| crystal | space group | system | theory | Debye temperature derived from elastic moduli [K] |
|---|---|---|---|---|
| Zr<sub>6</sub>Ga<sub>2</sub>CN | C2/m | 1:1 superlattice | SevenNet-0 (machine-learned potential) | 301.8 |
| TaCu<sub>2</sub>Pd | Pmmn | - | EAM (force field) | 246.1 |
| MoIrCo<sub>2</sub> | Amm2 | - | MACE-MPA-0 (machine-learned potential) | 455.0 |
| PdAg<sub>4</sub> | Immm | - | PET-OMAD-S (machine-learned potential) | 256.3 |
| AgAuCu4 | Amm2 | 1 + 1 superlattice | MACE-MPA-0 (machine-learned potential) | 255.0 |
| ordered NbIrSi<sub>0.5</sub>Ge<sub>0.5</sub> | P-6m2 | - | PBEsol | 398.5 |
| Au<sub>3</sub>GaTe<sub>2</sub>Se<sub>2</sub> | Fmm2 | 1:1 superlattice | PET-OMat-S (machine-learned potential) | 137.7 |
| MoPdPt | Cmmm | 1:1 superlattice | HSE06 | 375.2 |